Calculated properties

Task: estimate the vdW-DF-cx result for Zr2SSe3 (space group No. 164) (P-3m1 order with 12% unlike pairs) (remark: doubtful: it includes the strain energy of another functional's geometry).
Answer: formation energy per atom -1.4 eV per atom

Q: What does PET-MAD-S 1.6 (machine-learned potential) give for ZrCuSi2 (space group No. 129) (-1% biaxial strain in the (001) plane)?
A: The lowest zone-centre optic mode frequency (negative when imaginary) is 145.1 cm-1.